r2SCAN+D3(BJ)-ATM predicts that Cd6S5Se in C222 has a volume per atom of 25.6 Å³/atom.